DFT results

Crystal & Symmetry & Method & CaYPTe–CaYPS mixing energy (R3m endmembers as reference) [meV atom⁻¹] \\
\hline
Ca$_3$Y$_3$P$_3$Te$_2$S & Cm & LDA & 24.07 \\